Crystal & Case & Functional & Remark & Energy change on moving the solute from a substitutional site in bulk Al3Sc to the most stable segregation site [eV] \\
\hline
substitutional Mn (for Sc) at the Al3Sc(111)/Si-terminated cubic SiC(111) (3C) coincidence interface & one solute atom per 1.16 nm², with SiC strained 4.1% and 4.1% to fit a 4:13 surface-cell match at 13.9° rotation & DFT-PBEsol & not checked against measurements; an idealized interface, with no sites tried inside the SiC & -1.69 \\
Cu replacing Al at the coincidence heterointerface of Al3Sc(111) and the N-terminated (0001) face of WC-prototype TaN & one solute atom per 0.87 nm², with TaN strained -1.6% and -1.6% to fit a 1:4 surface-cell match at 0° rotation & DFT (r2SCAN) & not checked against measurements; an idealized interface, with no sites tried inside the TaN & 0.08 \\